Sc2Se2S (space group Immm) by r2SCAN → density-of-states mass of conduction electrons 0.62 m0, electron effective density of states (Nc) at room temperature 1.2e+19 per cm³, energy separation between the two lowest conduction bands 1.19 eV, valence-band hole effective mass 0.37 m0, valence-band density-of-states effective mass 0.43 m0, N$_{V}$ (300 K) 7.1e+18 per cm³
Tl$_{2}$S (thallium(I) sulfide) (space group R3) by r²SCAN+rVV10 → density-of-states mass of conduction electrons 3.6 m0, electron effective density of states (Nc) at room temperature 1.7e+20 per cm³, energy separation between the two lowest conduction bands 0.01 eV, valence-band hole effective mass 1.6 m0, valence-band density-of-states effective mass 1.4 m0, N$_{V}$ (300 K) 4e+19 per cm³
Yb(CO$_{3}$)(OH) (space group P2$_{1}$2$_{1}$2$_{1}$) by r2SCAN → density-of-states mass of conduction electrons 23 m0, electron effective density of states (Nc) at room temperature 2.8e+21 per cm³, energy difference from the first conduction band to the next with the same spin 0.00 eV, valence-band hole effective mass 12 m0, valence-band density-of-states effective mass 10 m0, N$_{V}$ (300 K) 8.5e+20 per cm³
Ta$_{2}$Sr$_{4}$O$_{9}$ (space group P6$_{3}$/m) by r2SCAN → density-of-states mass of conduction electrons 1.1 m0, electron effective density of states (Nc) at room temperature 3e+19 per cm³, energy separation between the two lowest conduction bands 0.00 eV, valence-band hole effective mass 7.1 m0, valence-band density-of-states effective mass 12 m0, N$_{V}$ (300 K) 1.1e+21 per cm³
AcCrUO6 (space group P-31c) by r²SCAN+U → density-of-states mass of conduction electrons 22 m0, electron effective density of states (Nc) at room temperature 2.5e+21 per cm³, energy difference from the first conduction band to the next with the same spin 0.02 eV, valence-band hole effective mass 4.9 m0, valence-band density-of-states effective mass 7.9 m0, N$_{V}$ (300 K) 5.6e+20 per cm³
Ni$_{5}$LiNa$_{4}$O$_{10}$ (space group C2/m) by r²SCAN+U → density-of-states mass of conduction electrons 4.4 m0, electron effective density of states (Nc) at room temperature 2.3e+20 per cm³, energy difference from the first conduction band to the next with the same spin 0.12 eV, valence-band hole effective mass 3.1 m0, valence-band density-of-states effective mass 3.8 m0, N$_{V}$ (300 K) 1.9e+20 per cm³
UCaLi$_{2}$Cl$_{8}$ (space group P-1) by r²SCAN+U → density-of-states mass of conduction electrons 15 m0, electron effective density of states (Nc) at room temperature 1.4e+21 per cm³, energy difference from the first conduction band to the next with the same spin 0.34 eV, energy distance to the bottom of the conduction band of opposite spin 0.97 eV, valence-band hole effective mass 49 m0, valence-band density-of-states effective mass 11 m0
Ba4Ti11O26 (space group P1) by r2SCAN → density-of-states mass of conduction electrons 5.9 m0, electron effective density of states (Nc) at room temperature 3.6e+20 per cm³, energy separation between the two lowest conduction bands 0.09 eV, valence-band hole effective mass 9.5 m0, valence-band density-of-states effective mass 9.3 m0, N$_{V}$ (300 K) 7.2e+20 per cm³
C$_{10}$H$_{11}$ClN$_{3}$O$_{4}$P (space group P-1) by r²SCAN+rVV10 → density-of-states mass of conduction electrons 7.4 m0, electron effective density of states (Nc) at room temperature 5.1e+20 per cm³, energy separation between the two lowest conduction bands 0.00 eV, valence-band hole effective mass 17 m0, valence-band density-of-states effective mass 10 m0, N$_{V}$ (300 K) 8e+20 per cm³
FrTe2O6 (space group R-3m) by r2SCAN → density-of-states mass of conduction electrons 0.37 m0, electron effective density of states (Nc) at room temperature 5.7e+18 per cm³, energy separation between the two lowest conduction bands 1.85 eV, valence-band hole effective mass 0.65 m0, valence-band density-of-states effective mass 4.3 m0, N$_{V}$ (300 K) 2.2e+20 per cm³
CsMgZn3P3 (space group Pmm2) by r2SCAN → density-of-states mass of conduction electrons 0.48 m0, electron effective density of states (Nc) at room temperature 8.2e+18 per cm³, energy separation between the two lowest conduction bands 0.83 eV, valence-band hole effective mass 1.2 m0, valence-band density-of-states effective mass 2.8 m0, N$_{V}$ (300 K) 1.2e+20 per cm³
MgNa$_{6}$O$_{4}$ (space group P6$_{3}$mc) by r2SCAN → density-of-states mass of conduction electrons 0.41 m0, electron effective density of states (Nc) at room temperature 6.5e+18 per cm³, energy separation between the two lowest conduction bands 2.79 eV, valence-band hole effective mass 14 m0, valence-band density-of-states effective mass 19 m0, N$_{V}$ (300 K) 2.1e+21 per cm³
Rb2SbBrCl6 (space group P-1) by r²SCAN+rVV10 → density-of-states mass of conduction electrons 0.71 m0, electron effective density of states (Nc) at room temperature 1.5e+19 per cm³, energy separation between the two lowest conduction bands 3.83 eV, valence-band hole effective mass 1.9 m0, valence-band density-of-states effective mass 3.7 m0, N$_{V}$ (300 K) 1.8e+20 per cm³
IrCaF$_{6}$ (space group Fm-3m) by r2SCAN → density-of-states mass of conduction electrons 5.8 m0, electron effective density of states (Nc) at room temperature 3.5e+20 per cm³, energy difference from the first conduction band to the next with the same spin 2.86 eV, energy distance to the bottom of the conduction band of opposite spin 2.66 eV, valence-band hole effective mass 7.1 m0, valence-band density-of-states effective mass 12 m0
In$_{3}$MgTl$_{3}$Br$_{8}$ (space group R-3m) by r²SCAN+rVV10 → density-of-states mass of conduction electrons 0.29 m0, electron effective density of states (Nc) at room temperature 3.9e+18 per cm³, energy separation between the two lowest conduction bands 0.38 eV, valence-band hole effective mass 0.69 m0, valence-band density-of-states effective mass 1.3 m0, N$_{V}$ (300 K) 3.9e+19 per cm³
ZrAgCsSe$_{2}$S (space group P2$_{1}$/m) by r²SCAN+rVV10 → density-of-states mass of conduction electrons 1.3 m0, electron effective density of states (Nc) at room temperature 3.7e+19 per cm³, energy separation between the two lowest conduction bands 0.13 eV, valence-band hole effective mass 0.82 m0, valence-band density-of-states effective mass 1.3 m0, N$_{V}$ (300 K) 3.9e+19 per cm³
RbKUS4 (space group Cmcm) by r²SCAN+rVV10 → density-of-states mass of conduction electrons 6.2 m0, electron effective density of states (Nc) at room temperature 3.9e+20 per cm³, energy separation between the two lowest conduction bands 0.00 eV, valence-band hole effective mass 1.1 m0, valence-band density-of-states effective mass 1.5 m0, N$_{V}$ (300 K) 4.8e+19 per cm³
Ba2HfZrSe6 (space group Fm-3m) by r²SCAN+rVV10 → density-of-states mass of conduction electrons 0.95 m0, electron effective density of states (Nc) at room temperature 2.3e+19 per cm³, energy separation between the two lowest conduction bands 0.00 eV, valence-band hole effective mass 0.77 m0, valence-band density-of-states effective mass 2.1 m0, N$_{V}$ (300 K) 7.9e+19 per cm³
NiBiIO$_{6}$ (space group P-31c) by r2SCAN → density-of-states mass of conduction electrons 1.5 m0, electron effective density of states (Nc) at room temperature 4.6e+19 per cm³, energy difference from the first conduction band to the next with the same spin 0.00 eV, valence-band hole effective mass 1.7 m0, valence-band density-of-states effective mass 2.4 m0, N$_{V}$ (300 K) 9.5e+19 per cm³
V$_{2}$CaSr$_{2}$O$_{8}$ (space group R-3m) by r2SCAN → density-of-states mass of conduction electrons 5.0 m0, electron effective density of states (Nc) at room temperature 2.8e+20 per cm³, energy separation between the two lowest conduction bands 0.23 eV, valence-band hole effective mass 2.8 m0, valence-band density-of-states effective mass 5.8 m0, N$_{V}$ (300 K) 3.5e+20 per cm³
ULaSr$_{2}$S$_{6}$ (space group P2$_{1}$/c) by r²SCAN+rVV10 → density-of-states mass of conduction electrons 8.3 m0, electron effective density of states (Nc) at room temperature 6e+20 per cm³, energy difference from the first conduction band to the next with the same spin 0.00 eV, valence-band density-of-states effective mass 27 m0, N$_{V}$ (300 K) 3.5e+21 per cm³, VB1–VB2 splitting in the spin channel of the VBM 0.00 eV
Co$_{2}$NiLi$_{3}$O$_{6}$ (space group C2/m) by r²SCAN+U → density-of-states mass of conduction electrons 3.5 m0, electron effective density of states (Nc) at room temperature 1.7e+20 per cm³, energy difference from the first conduction band to the next with the same spin 2.52 eV, energy distance to the bottom of the conduction band of opposite spin 1.82 eV, valence-band hole effective mass 3.1 m0, valence-band density-of-states effective mass 3.4 m0
Pb$_{2}$BaP$_{2}$ (space group R-3m) by r²SCAN+rVV10 → density-of-states mass of conduction electrons 0.19 m0, electron effective density of states (Nc) at room temperature 2.1e+18 per cm³, energy separation between the two lowest conduction bands 1.60 eV, valence-band hole effective mass 0.28 m0, in-plane hole effective mass m*$_{h}$,∥ 0.28 m0, valence-band density-of-states effective mass 0.25 m0
CsTl2Bi2Cl9 (space group P-3m1) by r²SCAN+rVV10 → density-of-states mass of conduction electrons 2.6 m0, electron effective density of states (Nc) at room temperature 1e+20 per cm³, energy separation between the two lowest conduction bands 0.00 eV, valence-band hole effective mass 1.0 m0, valence-band density-of-states effective mass 1.5 m0, N$_{V}$ (300 K) 4.7e+19 per cm³
YbRbBr$_{3}$ (space group Pnma) by r²SCAN+rVV10 → density-of-states mass of conduction electrons 0.32 m0, electron effective density of states (Nc) at room temperature 4.5e+18 per cm³, energy separation between the two lowest conduction bands 0.69 eV, valence-band density-of-states effective mass 46 m0, N$_{V}$ (300 K) 7.8e+21 per cm³, energy spacing of the two uppermost valence bands 0.00 eV
PbY2I2 (space group P-3m1) by r²SCAN+rVV10 → density-of-states mass of conduction electrons 1.1 m0, electron effective density of states (Nc) at room temperature 2.9e+19 per cm³, energy separation between the two lowest conduction bands 1.71 eV, valence-band hole effective mass 0.78 m0, valence-band density-of-states effective mass 1.7 m0, N$_{V}$ (300 K) 5.4e+19 per cm³
CsCu2SnCl8 (space group P-1) by r²SCAN+rVV10 → density-of-states mass of conduction electrons 13 m0, electron effective density of states (Nc) at room temperature 1.1e+21 per cm³, energy difference from the first conduction band to the next with the same spin 1.35 eV, valence-band hole effective mass 3.8 m0, valence-band density-of-states effective mass 6.1 m0, N$_{V}$ (300 K) 3.8e+20 per cm³
YLi$_{2}$RbBr$_{6}$ (space group R3) by r²SCAN+rVV10 → density-of-states mass of conduction electrons 14 m0, electron effective density of states (Nc) at room temperature 1.3e+21 per cm³, energy separation between the two lowest conduction bands 0.01 eV, valence-band hole effective mass 3.3 m0, valence-band density-of-states effective mass 14 m0, N$_{V}$ (300 K) 1.3e+21 per cm³
C$_{17}$H$_{17}$N$_{3}$O (space group P2$_{1}$) by r²SCAN+rVV10 → density-of-states mass of conduction electrons 26 m0, electron effective density of states (Nc) at room temperature 3.4e+21 per cm³, energy separation between the two lowest conduction bands 0.00 eV, valence-band hole effective mass 8.2 m0, valence-band density-of-states effective mass 11 m0, N$_{V}$ (300 K) 9.5e+20 per cm³
Sr3PtP2 (space group Pnma) by r²SCAN+rVV10 → density-of-states mass of conduction electrons 1.2 m0, electron effective density of states (Nc) at room temperature 3.1e+19 per cm³, energy separation between the two lowest conduction bands 0.00 eV, valence-band hole effective mass 0.55 m0, valence-band density-of-states effective mass 1.9 m0, N$_{V}$ (300 K) 6.8e+19 per cm³
GaLi$_{3}$Cs$_{2}$S$_{4}$ (space group Ibam) by r2SCAN → density-of-states mass of conduction electrons 0.48 m0, electron effective density of states (Nc) at room temperature 8.4e+18 per cm³, energy separation between the two lowest conduction bands 0.35 eV, valence-band hole effective mass 2.4 m0, valence-band density-of-states effective mass 2.4 m0, N$_{V}$ (300 K) 9.2e+19 per cm³
C$_{12}$H$_{12}$CuN$_{8}$ (space group P-1) by r²SCAN+rVV10 → density-of-states mass of conduction electrons 9.7 m0, electron effective density of states (Nc) at room temperature 7.6e+20 per cm³, energy difference from the first conduction band to the next with the same spin 0.00 eV, energy distance to the bottom of the conduction band of opposite spin 0.34 eV, valence-band hole effective mass 12 m0, valence-band density-of-states effective mass 10 m0